Computed values

1. orthorhombic Ge7C in Imm2, orthorhombic, neutral interstitial Cu (Cu_{i}), supercell size: 32 atoms: r2SCAN meta-GGA largest shift of a host atom 1.565 Å
2. TiRhGe (titanium rhodium germanide), slab cut parallel to the (11-20) plane, ≈9-Å-thick layer with the outermost Rh substituted by Ir, indices in the ordered crystal's lattice basis: DFT (PBEsol) density of states within about 0.2 eV of the Fermi level 0.795 states/eV per atom
3. tetragonal Co2AgCu intermetallic in I4/mmm, tetragonal, (100) face, slab thickness = 8.9 Å: DFT (PBEsol) net magnetic moment 0.91 μB/atom
4. tetragonal BaCu2GaS4 (barium copper gallium sulfide) in I-42m, tetragonal, (100) face, slab thickness = 15.8 Å: r2SCAN+D3(BJ)-ATM+SOC (remark: doubtful: it includes the strain energy of another functional's geometry) surface energy 0.51 J/m2
5. monoclinic RhGaSe3 (rhodium gallium selenide) in P2_1/m, monoclinic: DFT-LDA (remark: doubtful) hole mass (harmonic mean over directions) 1.829 m_e
6. monoclinic Sr2Cu7AgAs4 (strontium copper silver arsenide) in C2/m, monoclinic, pair in the close arrangement: r2SCAN meta-GGA shortest distance between the two Ag atoms 2.775 Å
7. tetragonal Ta6VFe intermetallic in I4/mmm, tetragonal: HSE06 hybrid DFT (remark: doubtful: it includes the strain energy of another functional's geometry) formation energy 0.09 eV/atom
8. V3Rh7 intermetallic, slab cut parallel to the (100) plane, film thickness ~13 Å, {110}-oriented with respect to the parent cubic axes, Pt in place of the outermost Rh: r2SCAN meta-GGA work function 4.42 eV
9. PtSeTe in C2/m, Br substituting for Te, 1 in 12: HSE06 hybrid DFT density of states within about 0.4 eV of the Fermi level 0.275 states/eV per atom
10. hexagonal Zn3STe2 in P6_3mc, hexagonal, neutral interstitial H (H_{i}), supercell size: 36 atoms: HSE06 hybrid DFT theoretical widest gap near the Fermi level 0.628 eV, theoretical gap between filled and empty levels 0.628 eV, net spin moment of the cell 1 μB, largest spin moment on one atom 0.122 μB
11. monoclinic In5Al2As4Sb3 in Cm, monoclinic, Ga at the Al position (Ga_{Al}) (next to 3 As and 1 Sb), on 1 of 6 sublattice sites: DFT-LDA (remark: doubtful: it includes the strain energy of another functional's geometry) substitution energy 0.31 eV
12. monoclinic AuGa5Te8 (gold gallium telluride) in C2, monoclinic, I at the Te position (I_{Te}) (site 2 of 4), on 1 of 16 sublattice sites: N12 (remark: doubtful) substitution energy 0.37 eV
13. tetragonal CaYPt2 intermetallic in P4/mmm, tetragonal, neutral Pt antisite on the Ca site (Pt_{Ca}), supercell size: 32 atoms: r2SCAN+SOC density of states within about 0.4 eV of the Fermi level 0.389 states/eV per atom
14. BaSrCa2Zn4Sn4 in C2/m: vdW-DF3-opt1 theoretical band gap 0.00 eV
15. tetragonal Zn2OS in I-42d, tetragonal: r2SCAN meta-GGA mean electron effective mass 0.18 m_e
16. KCaCl3 in Cmcm, neutral Ca vacancy, 30-atom cell: DFT (PBEsol) (remark: doubtful: the cell, or its vacuum, may be too small for this result) largest spin moment on one atom 0.422 μB